Computed values

When the reaction O-H* + Hf(NMe2)4 → O-Hf(NMe2)3* + HNMe2 (Hf(NMe2)4 = tetrakis(dimethylamido)hafnium) at a full inhibitor layer of (diethylamino)trimethylsilane (bound by SiMe3(NEt2) + H* → SiC3H9* + C4H11N; 2.5 per nm²) on a-HfO2 slab with 6.7 surface OH per nm² (supercell area of 1.19 nm²) is calculated with HSE06-D3(BJ)//r2SCAN+rVV10 (remark: not checked against measurements; a surface atom is drawn up, over an unknown barrier; one patch of a glass that a learned potential made), the ΔE_r for forming the adsorbed products from the non-interacting reactants is -0.59 eV and the ΔE, separated reactants → separated products is -0.23 eV.
We ran ωB97M-V/SMD//B3LYP-D4 on the aqueous cleavage of the Si-O bond of Si(OH)2-O in the ring Si(OH)2O(Si(OH)2O) (a cluster model of strained SiO2) by H3PO4 (extra explicit waters: 3, etchant: 1 M, mechanism: associative) (remark: this method missed its lab check; in ωB97M-V/SMD it lies below a neighboring minimum, so is no barrier from that side; a structure keeps a stray imaginary mode) and found that its first transition-state free energy referenced to the reactants at infinite separation (silicon–oxygen bond formation, 25 °C) is 19.1 kJ/mol.
We ran r2SCAN+rVV10 on a free-standing (101) slab of polar orthorhombic (Pca21) ZrO2 with 8 cation layers (unpassivated film, in-plane lattice biaxially strained by -3%, c is the polar axis, surface names follow its pre-relaxation polarization) (remark: not checked against measurements; the film left that phase as it relaxed, and what it became depends on the search) and found that its (E_slab − N·E_bulk)/(2A), with E_bulk at the same strain as the slab is 1.964 J/m², its energy relative to the unstrained bulk monoclinic (P21/c) phase is 646.5 meV per cation and its difference in vacuum energy level, positively poled face minus negatively poled face is 0.00 eV.
When the reaction Rh(CH2CHCHCH)(Cp)* → Rh(Cp)* + CH2CHCHCH* on Rh(111) is calculated with harmonic transition-state theory on rev-vdW-DF2 (remark: this method missed its lab check on barriers), the log10 of the forward rate constant in s⁻¹ at 200 °C is 11.4, the log10 of the forward rate constant in s⁻¹ at 300 °C is 11.6, the log10 of the forward rate constant in s⁻¹ at 400 °C is 11.8 and the log10 of the backward rate constant in site⁻¹ s⁻¹ at 300 °C and unit coverages is 11.2.
When gaseous GaMe(NH2)⁻ (singlet, anion of: amido(methyl)gallium) is calculated with ωB97X-D3(BJ), the zero-point vibrational energy is 1.569 eV and the harmonic wavenumber of the highest-frequency mode is 3653 cm⁻¹.
When interstitial H in amorphous InGaZnO4 (168-atom sample no. 8) is calculated with DD-PBE0 (remark: a learned potential made the glass; not checked against measurements), the conduction band minimum minus the (+1/-1) transition level from the lowest formation energy over sites in each charge state (only the hydride included for -1) is -0.50 eV and the thermodynamic (+1/-1) level measured downwards from the conduction band minimum, with the site optimized separately for each charge state is -0.27 eV.
When one impact of a neutral 25 eV Ar atom on bare W(110) surface (incident along the normal, aimed at a point 0.1 Å from the middle of the widest gap between the top atoms, on a line that passes 1.57 Å from W at the top and 1.73 Å from W at the top, slab at 0 K, at the moment of the greatest force on the projectile) is calculated with PBEsol on r2SCAN geometries (remark: not checked against measurements; one trajectory, not a mean), the E_pot relative to the resting slab plus the isolated projectile is 14.15 eV.
When HCN adsorbed on Al/Ir-terminated IrAl(110) is calculated with optB88-vdW//rev-vdW-DF2 (remark: the same calculation in rev-vdW-DF2 missed its lab check), the E_ad (negative = bound) is -1.08 eV and the reaction energy to form it from the gases CH4, NH3 and H2 is 2.01 eV.
When 6-atom Cu nanocluster on adsorbate-free beta-Si3N4(0001) (energetically best mounded or standing shape) is calculated with r2SCAN+rVV10 (remark: the surface is metastable, as it has a lower form), the minimum Cu-Cu interatomic distance in the cluster is 2.34 angstrom, the d_min to surface N is 1.91 angstrom, the total Bader charge of the cluster is 1.21 e, the Hirshfeld-partitioned net spin moment on the supported cluster is 0.0 μB and the adhesion energy from a single-point free-cluster reference at the supported geometry (positive if bound) is 12.59 eV.
We ran HSE06 on a near-interface O vacancy with added NH, for a-SiO2 on a-InGaZnO4 (3.3 Å from interface 1 on the amorphous InGaZnO4 side) (remark: one site in one model; the passivant doesn't stay bonded at the defect; this method missed its lab check) and found that its Fermi-contact term A_iso for N-14, atom of highest spin density, q = +4 is 21.5 MHz.
We ran HSE06 on a vacancy of Al next to a vacancy of O in θ-Al2O3 (C2/m) (charge +1, spin 1, on the Al site with 4 O at a mean 1.77 Å and the O site with 3 Al at a mean 1.83 Å, about C1 symmetry, nucleus: O with 3 Al at 1.79 to 1.94 Å, 4.8 Å from the atom with the most spin) and found that its integrated p spin density inside the atomic PAW sphere is 0.406 electrons.
We ran optB88-vdW//rev-vdW-DF2 on the elementary step Mo(NH)F2* → Mo(NH)F* + F* on β-Mo2N(001) (Mo/N termination) (remark: the same calculation in rev-vdW-DF2 missed its lab check) and found that its E_a from the adsorbed reactant is 0.39 eV.